When orthorhombic La₂OSe₂ in #72 is calculated with r²SCAN, the electron density of states mass is 0.48 m_e, the effective density of conduction states at 300 K is 8.3e+18 per cm³, the distance to the next conduction band is 1.39 eV, the hole mass is 0.77 m_e, the hole density of states mass is 1.1 m_e and the effective density of valence states at 300 K is 3e+19 per cm³. We ran r2SCAN+rVV10 on monoclinic CsKIn₂Cl₄ in #10 and found that its electron density of states mass is 0.53 m_e, its effective density of conduction states at 300 K is 9.7e+18 per cm³, its distance to the next conduction band is 0.61 eV, its hole mass is 2.3 m_e, its hole density of states mass is 2.6 m_e and its effective density of valence states at 300 K is 1.1e+20 per cm³.